{"formula": "orthorhombic CdK2Te2", "sg": "#72", "xc": "HSE06 hybrid DFT", "calculated minimum direct energy gap [eV]": 2.667}
{"formula": "trigonal MgTe4Zn3", "sg": "#156", "xc": "DFT (PBEsol)", "frequency of the lowest Γ-point optical mode (negative values denote imaginary frequencies) [cm^-1]": 29.15}
{"formula": "Ba2LaTaSe6", "sg": "R-3", "xc": "r2SCAN+D3(BJ)-ATM", "remark": "doubtful", "one-third of the trace of the high-frequency dielectric tensor": 8.860, "mean long-wavelength refractive index": 2.977}
{"formula": "triclinic Sb2Se5Si2Te", "sg": "#1", "xc": "rVV10", "remark": "without LO-TO splitting", "maximum zone-center phonon frequency (no LO-TO splitting) [cm^-1]": 501}